Relaxed structures from a DFT study of these cases:
- C on O's site with added H near the interface of amorphous SiO2 on amorphous InGaZnO4
- C on O's site near the interface of amorphous SiO2 on amorphous InGaZnO4

They can include metastable forms and reference structures, such as a clean host or a free molecule. Learned potentials proposed many of the starting structures, and made any amorphous part.

A periodic cell (CGa20In20O149Si35Zn20, charge +1, net moment 1 μB), relaxed in HSE06:
245
Lattice="11 0 0 0 11 0 0 0 26.3236" pbc="T T T"
O 7.563 9.951 0.121
Si 9.245 10.083 0.076
O 6.751 2.006 0.318
Zn 0.415 6.317 0.308
O 1.707 7.881 0.259
O 9.622 0.582 0.392
Zn 8.85 2.251 0.548
Ga 6.316 0.266 0.649
O 4.52 3.638 0.568
O 2.052 10.619 0.608
In 4.998 5.82 0.705
O 2.013 2.677 0.787
O 10.074 9.109 1.097
O 6.034 7.668 1.334
Ga 0.889 9.208 1.375
In 1.901 1.062 2.123
O 9.105 3.234 2.216
Zn 2.971 3.823 2.161
C 0.05 6.737 2.244
In 7.927 6.795 2.196
O 6.319 10.783 2.411
Zn 5.248 9.059 2.594
O 4.373 5.292 2.671
O 1.217 4.527 2.792
O 0.774 7.649 2.776
Ga 10.709 3.473 3.036
O 10.108 6.315 2.997
O 1.053 10.206 2.989
O 6.088 2.656 3.105
O 3.835 10.373 3.183
O 0.439 1.821 3.352
O 3.248 2.158 3.389
Zn 7.974 2.298 3.466
Ga 5.694 4.33 3.663
O 8.227 8.295 3.665
Zn 7.639 10.119 3.764
In 5.147 0.949 3.886
O 7.133 5.513 3.874
Zn 4.069 6.716 4.006
O 8.726 0.635 4.202
Ga 2.41 9.93 4.209
O 5.347 8.043 4.323
Zn 1.012 5.175 4.639
In 10.093 7.829 4.632
In 10.743 0.413 4.688
O 10.286 4.088 4.779
O 2.708 6.025 5.08
Zn 7.017 7.292 5.111
Ga 2.722 2.085 5.193
O 6.338 10.719 5.195
O 1.929 0.392 5.379
O 7.419 2.804 5.445
O 4.924 4.379 5.371
O 2.842 8.812 5.537
In 8.379 4.681 5.593
O 10.773 9.515 5.553
O 4.434 1.736 5.861
O 8.77 6.713 5.878
O 1.953 3.538 6.045
O 0.385 6.681 5.965
Zn 5.184 9.29 5.956
In 8.021 0.944 6.334
O 10.219 1.477 6.44
Ga 3.424 4.796 6.421
Ga 2.101 7.352 6.416
Ga 5.819 3.181 6.558
Zn 10.916 3.286 6.563
O 6.348 7.875 7.003
In 2.149 10.29 7.282
O 6.855 4.547 7.363
O 9.6 4.567 7.412
Ga 10.144 6.417 7.431
O 8.404 10.234 7.394
O 3.376 6.335 7.494
Zn 10.264 9.509 7.475
O 6.244 1.577 7.603
O 4.304 10.031 7.568
Ga 4.558 0.848 7.718
O 4.036 3.73 7.91
O 1.619 8.377 7.931
Ga 7.689 8.664 8.022
O 2.772 1.193 8.059
Zn 5.174 6.907 8.18
O 9.379 7.894 8.259
Zn 10.37 1.324 8.49
O 8.561 2.044 8.534
O 0.445 10.704 8.477
Ga 2.458 2.894 8.597
Ga 8.045 3.866 8.617
O 0.601 3.072 8.749
O 0.526 5.938 8.676
Ga 6.85 1.416 9.428
In 2.221 6.96 9.42
Ga 10.78 4.557 9.624
O 4.226 7.756 9.636
O 5.009 0.684 9.714
O 6.935 9.088 9.661
Zn 4.908 4.165 9.834
O 6.649 3.244 9.891
O 8.947 4.863 9.922
In 4.859 9.635 9.993
Zn 0.909 9.755 10.18
O 3.184 2.993 10.325
O 6.176 6.016 10.399
O 3.441 5.569 10.557
O 7.579 0.684 10.936
O 2.848 10.157 10.907
O 10.267 10.523 10.863
O 1.292 8.029 11.04
In 8.372 9.707 11.03
In 3.189 1.146 11.185
Ga 7.867 5.822 11.151
O 0.5 4.969 11.296
Ga 4.74 6.723 11.34
O 9.718 2.548 11.463
Zn 2.339 4.294 11.533
O 8.892 7.276 11.659
In 7.682 2.638 11.853
Ga 10.572 0.994 11.963
O 1.285 1.661 12.057
O 4.797 8.524 12.079
In 0.072 6.925 12.313
O 5.645 2.506 12.361
Zn 10.486 3.904 12.617
O 7.562 4.642 12.553
In 2.694 8.944 12.813
O 7.583 9.499 12.926
O 4.545 5.753 13.086
O 3.581 1.171 13.235
O 2.174 6.902 13.345
O 9.908 0.073 13.467
O 2.438 4.224 13.474
Si 5.119 1.578 13.613
Zn 8.467 7.851 13.562
Ga 5.757 9.223 13.589
O 5.917 0.162 13.687
O 10.199 5.547 13.654
O 10.357 8.405 13.657
O 1.328 10.127 13.794
Zn 7.891 0.212 13.894
In 5.964 4.281 13.91
Si 3.095 5.675 13.905
O 8.204 2.127 14.03
In 1.878 2.167 14.076
O 10.822 2.735 14.136
Si 10.795 9.874 14.172
O 6.603 7.763 14.44
O 4.066 9.251 14.541
O 5.196 2.596 14.829
Si 9.447 2.581 14.989
Si 9.735 5.489 15.204
O 8.625 6.674 15.423
O 9.076 4.059 15.55
O 3.377 5.72 15.491
O 6.338 5.327 15.565
Si 6.977 6.756 15.666
O 10.293 9.998 15.725
O 2.049 2.078 16.04
O 0.015 5.739 16.13
Si 4.034 9.751 16.105
O 9.736 1.557 16.198
O 5.348 10.67 16.284
O 7.854 10.856 16.444
O 2.724 10.579 16.516
Si 9.47 0.03 16.655
Si 3.544 5.185 17.021
O 4.319 3.792 17.05
O 6.64 7.435 17.083
O 4.219 8.521 17.114
Si 2.438 1.047 17.183
Si 6.474 0.26 17.256
O 6.269 1.853 17.431
O 2.049 5.043 17.641
Si 0.528 5.585 17.642
Si 4.913 2.605 17.946
Si 5.241 7.548 17.896
O 3.754 1.48 18.037
O 4.423 6.167 17.966
O 9.876 10.797 18.184
O 1.243 0.921 18.257
O 0.485 7.073 18.279
O 10.536 4.622 18.485
O 6.45 10.574 18.716
Si 10.863 0.76 19.044
O 10.039 2.136 19.214
O 5.704 8.13 19.34
O 5.3 3.223 19.396
O 2.514 8.192 19.577
Si 10.283 3.629 19.737
Si 1.072 7.467 19.716
Si 5.828 9.663 19.891
O 4.295 10.035 20.277
O 3.074 4.157 20.421
O 0.159 0.128 20.487
O 0.094 8.491 20.488
Si 4.655 3.983 20.646
O 1.253 6.117 20.576
O 0.6 3.576 20.662
O 9.047 4.109 20.676
Si 3.257 8.928 20.818
O 5.242 5.484 20.86
Si 1.698 4.655 21.067
O 6.676 9.833 21.242
Si 0.537 9.813 21.321
O 3.951 7.762 21.713
O 2.118 9.704 21.66
O 4.903 3.124 21.985
Si 4.936 6.53 22.051
Si 8.716 4.089 22.257
O 6.336 7.136 22.518
O 7.477 3.115 22.573
O 1.818 4.742 22.673
O 10.779 9.875 22.723
Si 6.705 10.467 22.747
O 6.01 0.922 22.759
O 8.379 5.562 22.819
O 8.792 8.146 22.829
Si 6.028 2.509 22.951
O 10.036 3.668 23.094
O 8.284 10.711 23.077
Si 7.763 6.978 23.217
O 4.258 5.665 23.27
Si 9.364 9.559 23.383
Si 2.782 5.293 23.817
O 6.025 9.54 23.853
O 2.199 6.718 24.389
O 5.622 2.886 24.477
Si 10.435 3.836 24.646
O 7.528 7.015 24.843
O 2.911 9.441 24.817
O 0.61 2.763 24.929
O 2.799 4.115 24.951
O 9.644 9.464 24.961
O 2.868 1.274 25.073
O 10.746 5.368 25.169
Si 2.775 7.901 25.336
Si 2.131 2.699 25.49
O 9.075 3.581 25.516
In 6.167 8.512 25.573
Si 3.169 10.793 25.716
O 4.271 7.386 25.775
Si 5.836 3.245 26.032
In 8.52 5.558 26.12
O 6.586 4.703 26.177
O 4.696 10.66 26.294

A periodic cell (CGa20HIn20O149Si35Zn20, charge +4, net moment 1 μB), relaxed in r2SCAN:
246
Lattice="11 0 0 0 11 0 0 0 26.3236" pbc="T T T"
O 6.918 4.557 0.038
O 1.815 7.307 0.2
O 7.618 9.938 0.21
Si 9.28 10.083 0.215
O 9.81 0.548 0.422
O 6.798 1.865 0.373
Zn 8.871 2.138 0.503
O 4.695 3.641 0.488
In 5.181 5.709 0.646
Ga 6.284 0.153 0.694
O 2.182 2.628 0.736
Zn 0.432 5.814 0.657
O 2.214 10.464 0.69
O 9.49 6.227 1.118
O 6.272 7.451 1.18
Ga 1.639 8.756 1.308
O 9.737 9.274 1.639
In 1.908 1.099 2.118
O 8.968 3.246 2.105
Zn 2.88 3.961 2.053
In 7.971 7 2.232
C 10.952 9.075 2.25
O 0.946 4.825 2.332
O 6.004 10.783 2.467
O 4.239 5.384 2.565
O 2.803 8.462 2.741
Ga 10.596 3.575 2.817
Zn 4.678 9.349 2.751
H 10.798 8.225 2.979
O 5.955 2.816 3.13
O 0.464 10.2 3.072
O 0.363 1.956 3.223
O 3.393 10.926 3.229
Zn 7.801 2.384 3.336
O 3.082 2.547 3.424
Ga 5.503 4.498 3.674
Zn 3.667 6.943 3.692
O 7.022 5.635 3.759
O 8.045 8.444 3.76
Zn 7.331 10.243 3.859
In 4.952 1.197 3.973
Ga 2.128 9.869 4.084
O 8.475 0.789 4.219
O 5.094 8.158 4.301
Zn 0.77 5.474 4.402
O 10.212 4.359 4.511
In 10.541 0.643 4.675
O 2.425 6.171 4.915
In 9.668 8.212 5.047
Zn 6.672 7.322 5.09
Ga 2.492 2.219 5.158
O 6.045 10.852 5.24
O 1.675 0.543 5.291
O 4.78 4.638 5.386
In 8.315 4.795 5.393
O 7.173 3.081 5.573
O 2.588 9.001 5.595
O 10.666 9.794 5.733
O 4.209 1.921 5.882
O 8.431 6.795 5.896
O 0.1 6.883 5.941
Zn 4.935 9.309 5.994
O 1.748 3.669 6.051
Ga 3.167 4.98 6.301
In 7.822 1.188 6.384
O 10.008 1.764 6.38
Ga 1.832 7.516 6.429
Zn 10.815 3.513 6.557
Ga 5.557 3.456 6.683
O 6.144 7.939 7.01
O 8.223 10.336 7.216
In 1.917 10.45 7.204
O 9.363 4.68 7.287
O 2.986 6.426 7.403
Ga 9.963 6.49 7.51
O 6.047 1.785 7.641
O 4.13 10.136 7.575
Ga 4.406 0.954 7.66
O 6.484 4.839 7.681
Zn 10.077 9.727 7.666
O 3.871 3.89 7.839
Ga 7.485 8.815 7.939
O 1.406 8.553 8.015
O 2.627 1.29 8.056
O 9.189 8.032 8.186
Zn 5.594 6.594 8.396
Zn 10.223 1.542 8.467
O 8.376 2.164 8.516
Ga 2.321 3.012 8.519
O 0.287 10.943 8.5
O 0.464 3.206 8.688
Ga 7.852 3.986 8.653
O 0.35 6.038 8.691
In 2.205 6.995 9.346
Ga 6.668 1.49 9.489
O 4.27 7.668 9.492
O 6.832 9.239 9.609
O 4.885 0.736 9.713
Ga 10.71 4.628 9.682
Zn 4.754 4.152 9.811
In 4.7 9.63 9.8
O 8.877 4.936 9.888
O 6.505 3.307 10.004
Zn 0.827 9.713 10.094
O 3.063 3.025 10.256
O 6.231 6.168 10.39
O 3.432 5.564 10.525
O 2.754 10.125 10.767
O 10.188 10.458 10.849
O 7.489 0.756 10.963
In 3.032 1.125 11.037
O 1.296 8.012 11.023
In 8.261 9.72 11.061
Ga 7.885 5.913 11.178
O 0.483 4.99 11.31
Ga 4.707 6.772 11.287
O 9.73 2.575 11.413
Zn 2.32 4.309 11.538
O 8.893 7.372 11.659
Ga 10.511 0.958 11.91
In 7.724 2.659 11.913
O 1.213 1.658 12.007
O 4.737 8.549 12.029
In 0.089 6.942 12.345
O 5.654 2.63 12.547
O 7.595 4.691 12.537
Zn 10.53 3.89 12.646
In 2.667 8.942 12.768
O 4.512 5.766 13.024
O 7.535 9.52 12.992
O 3.544 1.133 13.101
O 2.148 6.888 13.365
O 9.862 0.084 13.452
O 2.414 4.192 13.46
Si 5.032 1.504 13.589
Zn 8.489 7.891 13.6
Ga 5.718 9.161 13.588
O 10.209 5.548 13.657
O 10.383 8.432 13.677
O 1.333 10.217 13.71
O 5.878 0.165 13.752
In 5.981 4.446 13.86
Si 3.075 5.648 13.894
In 1.816 2.064 14.05
Zn 7.868 0.195 14.055
O 8.167 2.142 14.067
O 10.797 2.71 14.15
Si 10.813 9.92 14.15
O 6.572 7.646 14.364
O 4.04 9.178 14.53
O 5.051 2.686 14.727
Si 9.426 2.597 15.03
Si 9.773 5.513 15.224
O 8.65 6.704 15.417
O 3.473 5.647 15.457
O 9.093 4.089 15.568
O 6.403 5.269 15.609
Si 6.999 6.736 15.66
O 10.411 10.06 15.722
O 2.144 1.996 16.004
O 0.059 5.766 16.141
Si 4.025 9.626 16.123
O 9.704 1.575 16.244
O 5.403 10.461 16.281
O 7.912 10.764 16.361
O 2.747 10.502 16.528
Si 9.523 0.021 16.669
O 4.409 3.687 16.981
Si 3.624 5.094 16.994
O 6.636 7.455 17.043
O 4.162 8.386 17.128
Si 6.525 0.122 17.215
Si 2.463 0.974 17.195
O 6.281 1.721 17.253
O 2.121 4.945 17.583
Si 0.608 5.523 17.641
Si 4.991 2.495 17.901
Si 5.256 7.48 17.909
O 3.796 1.408 18.036
O 4.516 6.047 17.961
O 9.884 10.746 18.201
O 1.249 0.877 18.255
O 10.622 4.498 18.422
O 0.61 6.973 18.362
O 6.538 10.517 18.71
Si 10.899 0.654 19.106
O 10.061 2.026 19.323
O 5.518 3.095 19.309
O 5.762 8.076 19.337
O 2.657 8.124 19.645
Si 10.404 3.548 19.715
Si 1.24 7.339 19.795
Si 5.957 9.601 19.919
O 3.28 3.938 20.273
O 4.444 9.976 20.385
O 0.782 3.427 20.536
O 0.232 10.934 20.509
Si 4.859 3.845 20.569
O 1.512 5.956 20.58
O 9.258 4.174 20.702
O 0.254 8.297 20.655
O 5.373 5.377 20.774
Si 3.405 8.848 20.896
Si 1.924 4.451 20.956
O 6.881 9.778 21.238
Si 0.659 9.674 21.425
O 2.254 9.608 21.75
O 4.14 7.662 21.757
O 5.149 3.008 21.926
Si 5.129 6.405 21.997
Si 8.951 3.99 22.273
O 6.588 6.966 22.388
O 7.725 2.981 22.506
O 2.108 4.418 22.558
Si 6.866 10.34 22.779
O 6.224 0.823 22.856
Si 6.266 2.423 22.927
O 10.934 9.77 22.869
O 10.314 3.528 23.016
O 9.029 7.979 22.994
O 8.582 5.378 23.092
O 4.512 5.496 23.231
Si 7.916 6.856 23.252
O 8.416 10.504 23.292
Si 9.554 9.402 23.584
Si 3.019 5.048 23.694
O 6.082 9.359 23.781
O 2.355 6.469 24.184
O 5.915 2.906 24.453
Si 10.644 3.528 24.593
O 0.816 2.454 24.858
O 3.011 3.887 24.852
O 7.573 6.902 24.868
O 2.868 9.168 24.915
O 3.072 1.056 25.124
Si 2.855 7.556 25.244
O 9.805 9.293 25.219
O 9.2 3.237 25.32
O 10.926 5.02 25.271
Si 2.33 2.514 25.427
In 6.216 8.44 25.556
In 8.742 5.314 25.688
O 4.38 7.195 25.718
Si 3.261 10.549 25.723
Si 6.044 3.187 26.031
O 4.805 10.313 26.26

A periodic cell (CGa20HIn20O149Si35Zn20, charge +4, net moment 1 μB), relaxed in r2SCAN:
246
Lattice="11 0 0 0 11 0 0 0 26.3236" pbc="T T T"
Si 9.147 10.147 0
O 6.902 4.697 0.141
O 6.633 2.016 0.302
O 9.64 0.584 0.417
Zn 8.708 2.161 0.392
Zn 0.481 5.787 0.442
O 1.489 7.615 0.385
Ga 6.163 0.272 0.546
O 4.597 3.954 0.477
O 2.451 2.322 0.56
O 1.937 10.402 0.565
In 5.299 5.933 0.952
O 9.473 6.066 1.022
O 9.795 9.119 1.15
O 6.363 7.784 1.274
Ga 0.709 9.098 1.369
Zn 3.025 3.826 1.821
O 1.133 4.514 1.755
In 8.403 7.575 1.82
H 8.718 4.24 1.866
O 9.057 3.34 2.046
In 1.996 0.973 2.055
O 6.244 10.855 2.325
Zn 5.264 9.165 2.602
O 4.344 5.443 2.748
Ga 10.864 3.649 2.752
C 0.473 7.578 2.949
O 6.039 2.826 3.039
O 0.951 10.212 2.978
O 0.442 1.949 3.076
O 1.338 6.798 3.068
O 3.737 10.536 3.096
O 3.191 2.314 3.335
Zn 7.885 2.42 3.445
Ga 5.654 4.482 3.741
O 8.25 8.446 3.674
Zn 7.639 10.264 3.666
In 5.105 1.107 3.817
O 8.731 0.773 3.931
O 7.181 5.504 3.916
Zn 3.776 6.878 4.061
O 5.313 8.078 4.201
Ga 2.378 9.995 4.202
O 10.287 4.491 4.289
In 10.735 0.527 4.464
In 10.066 7.961 4.781
Zn 6.988 7.244 4.917
O 2.702 8.447 4.995
O 2.583 5.858 5.148
O 6.378 10.867 5.075
Ga 2.694 2.188 5.156
Zn 0.84 4.976 5.23
O 1.894 0.458 5.315
O 7.448 2.885 5.395
O 4.957 4.479 5.454
In 8.489 4.738 5.538
O 10.691 9.717 5.632
O 4.424 1.833 5.784
Zn 5.272 9.391 5.759
O 8.706 6.82 5.893
O 10.156 1.564 6.135
O 0.318 6.756 6.095
O 1.959 3.53 6.172
In 8.087 1.035 6.266
Ga 2.048 7.421 6.395
Ga 3.436 4.833 6.478
Ga 5.879 3.285 6.579
O 6.311 8.018 6.883
O 4.068 10.118 7.066
In 1.914 10.554 7.334
Zn 10.616 2.814 7.408
O 6.936 4.594 7.392
O 9.677 4.664 7.352
Ga 4.539 0.826 7.511
O 6.256 1.624 7.525
O 3.291 6.435 7.504
Ga 10.071 6.542 7.523
Zn 10.135 9.771 7.537
O 8.248 10.397 7.5
O 1.661 8.563 7.837
O 4.127 3.834 7.963
Zn 4.97 7.279 7.97
Ga 7.604 8.745 8.009
O 2.807 1.306 8.056
O 9.315 8.062 8.271
O 8.829 2.214 8.391
Ga 8.088 3.915 8.64
Ga 2.555 2.998 8.66
O 0.289 10.874 8.659
O 0.425 6.218 8.824
O 0.75 3.316 8.908
Ga 6.682 1.379 9.347
In 2.195 7.166 9.444
O 4.992 0.565 9.518
Zn 9.714 1.031 9.649
O 4.234 7.859 9.62
Ga 10.842 4.745 9.706
O 6.918 8.975 9.723
Zn 5.019 4.279 9.797
O 6.713 3.179 9.882
O 8.974 4.91 9.953
In 4.941 9.64 10.258
Zn 0.95 9.93 10.304
O 3.337 3.092 10.383
O 6.113 5.902 10.514
O 7.808 0.609 10.556
O 3.298 5.728 10.61
O 2.916 10.253 11.012
O 10.27 10.633 11.04
O 1.288 8.179 11.133
In 8.43 9.512 11.078
Ga 7.846 5.799 11.194
In 3.345 1.251 11.278
O 9.698 2.415 11.445
O 0.496 5.005 11.41
Ga 4.689 6.717 11.377
Zn 2.351 4.328 11.566
O 8.845 7.294 11.686
In 7.617 2.473 11.85
O 1.369 1.737 12.101
O 5.577 1.909 12.078
O 4.818 8.507 12.148
Ga 10.67 1.054 12.33
In 0.176 6.931 12.425
O 7.567 4.509 12.534
Zn 10.353 3.919 12.581
In 2.698 9.024 12.899
O 7.565 9.497 12.949
O 4.574 5.769 13.123
O 3.562 1.038 13.394
O 2.199 6.934 13.404
O 2.451 4.26 13.517
O 9.852 0.004 13.637
Si 5.133 1.44 13.592
Zn 8.478 7.842 13.621
O 10.117 5.551 13.65
Ga 5.761 9.159 13.71
O 10.358 8.363 13.756
O 5.929 0.064 13.922
O 1.284 10.167 13.857
O 8.158 2.074 14.011
O 10.756 2.607 14.006
In 6.065 4.426 14.006
Si 3.125 5.7 13.96
Zn 7.88 0.117 14.132
In 1.942 2.234 14.137
Si 10.789 9.825 14.315
O 6.66 7.702 14.49
O 5.282 2.671 14.588
O 4.046 9.173 14.622
Si 9.415 2.533 14.966
Si 9.762 5.475 15.238
O 9.108 4.023 15.523
O 3.454 5.752 15.531
O 8.681 6.665 15.56
O 6.399 5.336 15.733
Si 7.039 6.776 15.797
O 10.327 9.931 15.875
O 2.002 2.124 16.1
O 0.11 5.692 16.074
O 9.732 1.525 16.18
Si 3.981 9.71 16.189
O 5.318 10.589 16.371
O 7.85 10.825 16.411
O 2.684 10.589 16.54
Si 9.469 0.017 16.719
O 4.362 3.762 17.005
Si 3.61 5.175 17.056
O 6.637 7.537 17.146
Si 2.398 1.058 17.223
O 4.144 8.479 17.204
Si 6.471 0.227 17.269
O 6.254 1.824 17.366
Si 0.598 5.603 17.612
O 2.108 5.032 17.657
Si 4.92 2.58 17.94
O 4.504 6.124 18.024
Si 5.232 7.561 17.977
O 3.736 1.479 18.056
O 0.57 7.108 18.215
O 1.185 0.945 18.28
O 9.791 10.867 18.272
O 10.56 4.668 18.434
O 6.496 10.587 18.746
Si 10.816 0.826 19.106
O 9.994 2.212 19.265
O 5.338 3.191 19.384
O 5.703 8.156 19.416
O 2.575 8.227 19.579
Si 10.303 3.721 19.717
Si 1.124 7.507 19.671
Si 5.852 9.704 19.934
O 4.325 10.078 20.345
O 3.102 4.136 20.382
O 0.128 8.535 20.428
O 0.144 0.186 20.54
O 1.296 6.15 20.53
O 0.629 3.622 20.622
Si 4.679 3.962 20.624
O 9.109 4.326 20.667
O 5.248 5.471 20.835
Si 3.284 8.95 20.85
Si 1.743 4.689 21.025
Si 0.552 9.837 21.31
O 6.723 9.947 21.266
O 3.969 7.761 21.745
O 2.127 9.717 21.678
O 4.927 3.123 21.991
Si 4.951 6.515 22.028
Si 8.794 4.095 22.228
O 7.529 3.131 22.421
O 6.403 7.087 22.425
O 1.88 4.791 22.634
O 10.784 9.861 22.717
O 8.838 8.104 22.849
Si 6.692 10.509 22.792
O 6.061 0.991 22.973
Si 6.1 2.594 22.952
O 10.126 3.531 22.956
O 8.443 5.489 23.091
Si 7.763 6.984 23.221
O 8.266 10.668 23.205
O 4.338 5.655 23.297
Si 9.391 9.535 23.396
Si 2.921 5.045 23.814
O 5.909 9.502 23.764
O 5.849 3.196 24.456
Si 10.523 3.556 24.519
O 3.003 3.63 24.626
O 2.815 0.85 24.822
O 2.332 6.237 24.779
O 0.673 2.488 24.881
O 7.465 7.056 24.855
O 2.808 9.053 24.872
O 9.7 9.443 24.988
O 10.793 5.086 25.069
Si 2.246 2.337 25.268
O 9.081 3.297 25.276
In 8.662 5.396 25.519
In 6.002 8.555 25.511
Si 2.701 7.584 25.579
Si 3.053 10.472 25.648
Si 5.933 3.408 26.044
O 4.24 7.365 26.145
O 7.482 10.05 26.302
O 4.612 10.412 26.263

A periodic cell (CGa20HIn20O149Si35Zn20, net moment 1 μB), relaxed in r2SCAN:
246
Lattice="11 0 0 0 11 0 0 0 26.3236" pbc="T T T"
O 7.455 9.964 0.023
Si 9.097 9.991 0.1
O 6.794 1.878 0.36
O 1.923 7.384 0.387
O 4.659 3.602 0.486
O 9.645 0.369 0.615
Zn 8.898 2.083 0.641
Ga 6.228 0.188 0.711
In 5.115 5.688 0.671
Zn 0.355 6.03 0.665
O 2.193 10.565 0.743
O 2.158 2.668 0.838
O 6.269 7.394 1.139
O 9.339 5.941 1.207
O 9.404 8.78 1.222
C 10.659 8.303 1.458
Ga 1.445 9.021 1.553
O 8.998 3.22 2.188
Zn 2.721 4.067 2.23
H 10.603 7.48 2.168
In 1.943 1.145 2.281
O 0.897 4.933 2.308
In 7.962 7.028 2.272
O 6.076 10.799 2.475
O 4.217 5.41 2.596
O 2.788 8.544 2.804
Zn 4.722 9.395 2.844
Ga 10.588 3.698 2.924
O 0.843 10.429 3.083
O 5.971 2.885 3.152
O 0.42 2.127 3.366
O 3.55 10.984 3.365
Zn 7.826 2.52 3.508
O 3.098 2.626 3.531
Ga 5.507 4.565 3.714
Zn 3.607 6.997 3.737
O 7.014 5.694 3.836
O 7.986 8.492 3.759
Zn 7.435 10.297 3.882
In 5.056 1.254 4.051
O 8.526 0.856 4.244
Zn 0.568 5.993 4.178
Ga 2.234 9.925 4.185
O 5.081 8.169 4.35
In 10.625 0.612 4.62
O 10.248 4.475 4.619
In 10.001 8.011 4.609
O 2.374 6.118 4.907
Zn 6.807 7.481 5.106
Ga 2.539 2.234 5.254
O 6.136 10.883 5.277
O 1.738 0.58 5.442
O 4.782 4.643 5.418
In 8.325 4.967 5.502
O 7.258 3.163 5.564
O 10.457 9.767 5.602
O 2.619 9.027 5.707
O 4.263 1.936 5.953
O 8.581 6.96 5.958
Zn 4.992 9.341 6.007
O 0.208 6.95 6.235
O 10.098 1.814 6.332
O 1.854 3.592 6.345
Ga 3.158 5.021 6.272
In 7.926 1.246 6.377
Zn 10.825 3.622 6.415
Ga 1.885 7.56 6.566
Ga 5.606 3.515 6.726
O 6.193 7.977 7.023
In 2.011 10.502 7.296
O 9.433 4.765 7.378
O 3.051 6.42 7.442
Zn 10.028 9.793 7.484
O 8.158 10.514 7.492
O 6.142 1.839 7.623
O 6.605 4.918 7.635
Ga 9.98 6.637 7.588
O 4.226 10.168 7.6
Ga 4.51 0.987 7.719
O 4.012 3.931 7.9
Ga 7.523 8.851 7.956
O 2.734 1.292 8.219
O 1.598 8.624 8.209
Zn 10.341 1.615 8.373
Ga 2.376 3.07 8.436
Zn 5.645 6.596 8.396
O 9.222 8.158 8.36
O 0.277 10.941 8.423
O 8.487 2.223 8.479
Ga 7.955 4.034 8.632
O 0.53 3.232 8.766
O 0.349 6.156 8.863
Ga 6.833 1.471 9.422
In 2.28 6.95 9.423
O 4.34 7.632 9.515
O 5.031 0.725 9.698
Ga 10.756 4.65 9.7
O 6.829 9.109 9.654
In 4.749 9.614 9.782
O 6.611 3.307 9.933
Zn 4.826 4.102 9.852
O 8.924 4.893 9.98
Zn 0.886 9.63 9.968
O 3.112 3.052 10.238
O 6.27 6.105 10.436
O 3.474 5.556 10.598
O 2.823 10.132 10.735
O 7.666 0.71 10.879
In 8.372 9.645 10.926
O 10.315 10.359 10.864
In 3.111 1.14 10.963
O 1.374 8.014 11.101
Ga 7.91 5.854 11.246
Ga 4.766 6.737 11.33
O 9.758 2.536 11.438
O 0.529 4.961 11.358
Zn 2.355 4.263 11.548
O 8.954 7.305 11.68
Ga 10.568 0.917 11.84
In 7.728 2.675 11.828
O 1.261 1.635 11.975
O 4.75 8.515 12.037
O 5.695 2.516 12.355
In 0.126 6.906 12.35
Zn 10.57 3.837 12.646
O 7.585 4.653 12.61
In 2.677 8.944 12.718
O 7.575 9.485 12.851
O 3.585 1.105 13.043
O 4.557 5.733 13.085
O 9.913 0.071 13.416
O 2.172 6.872 13.393
Si 5.086 1.534 13.529
O 2.451 4.17 13.479
Ga 5.746 9.2 13.525
Zn 8.508 7.902 13.565
O 5.913 0.136 13.654
Zn 7.896 0.218 13.739
O 10.226 5.506 13.661
O 10.406 8.405 13.692
O 1.363 10.191 13.748
In 5.927 4.217 13.902
Si 3.102 5.635 13.901
In 1.897 2.028 14.006
O 8.202 2.113 14.03
Si 10.831 9.903 14.137
O 10.849 2.685 14.171
O 6.615 7.735 14.377
O 4.057 9.205 14.499
O 5.055 2.527 14.778
Si 9.452 2.555 14.997
Si 9.744 5.465 15.202
O 8.633 6.658 15.406
O 6.346 5.286 15.545
O 3.407 5.665 15.491
O 9.084 4.037 15.559
Si 6.977 6.725 15.608
O 10.385 10.039 15.705
O 2.068 2.01 15.993
Si 4.035 9.674 16.067
O 9.702 1.553 16.239
O 0.015 5.721 16.152
O 5.379 10.55 16.255
O 7.899 10.742 16.436
O 2.737 10.517 16.5
Si 9.501 0.002 16.649
O 4.375 3.733 17.036
Si 3.577 5.113 17.008
O 6.625 7.414 17.023
O 4.18 8.439 17.088
Si 6.51 0.165 17.203
Si 2.461 0.994 17.151
O 6.311 1.765 17.319
O 2.079 4.942 17.627
Si 0.565 5.505 17.642
Si 4.976 2.519 17.886
Si 5.238 7.492 17.859
O 3.796 1.414 17.997
O 4.444 6.097 17.97
O 9.918 10.732 18.178
O 1.275 0.897 18.253
O 0.555 6.973 18.336
O 10.581 4.513 18.474
O 6.468 10.534 18.695
Si 10.912 0.667 19.061
O 10.059 2.027 19.297
O 5.437 3.098 19.337
O 5.726 8.073 19.3
O 2.609 8.102 19.619
Si 10.367 3.537 19.744
Si 1.181 7.343 19.763
Si 5.891 9.596 19.869
O 3.203 3.978 20.348
O 4.375 9.969 20.335
O 0.245 10.972 20.477
O 0.726 3.438 20.6
Si 4.789 3.856 20.59
O 1.413 5.976 20.586
O 0.198 8.333 20.584
O 9.198 4.107 20.732
O 5.326 5.378 20.791
Si 3.361 8.831 20.865
Si 1.845 4.49 21.024
O 6.803 9.736 21.189
Si 0.629 9.692 21.371
O 4.101 7.663 21.729
O 2.212 9.589 21.719
O 5.075 3.016 21.939
Si 5.065 6.398 22.021
Si 8.895 3.955 22.313
O 6.523 6.934 22.428
O 7.646 2.969 22.544
O 1.985 4.517 22.625
Si 6.786 10.323 22.718
O 6.123 0.797 22.754
O 10.873 9.792 22.783
Si 6.18 2.389 22.925
O 8.954 8 22.867
O 10.235 3.479 23.08
O 8.548 5.381 23.052
O 8.356 10.55 23.119
O 4.399 5.513 23.233
Si 7.888 6.857 23.246
Si 9.466 9.434 23.447
O 6.061 9.339 23.743
Si 2.91 5.128 23.776
O 2.283 6.552 24.277
O 5.803 2.798 24.448
Si 10.604 3.533 24.663
O 0.801 2.487 24.929
O 2.935 3.956 24.913
O 7.619 6.943 24.855
O 2.837 9.219 24.962
O 9.699 9.381 25.053
O 3.045 1.119 25.172
O 10.854 5.053 25.265
O 9.198 3.169 25.415
Si 2.818 7.618 25.377
Si 2.307 2.566 25.54
In 6.145 8.417 25.547
In 8.681 5.272 25.726
O 4.377 7.183 25.671
Si 3.212 10.601 25.783
Si 5.988 3.156 26.014
O 6.813 4.564 26.202
O 4.764 10.358 26.261
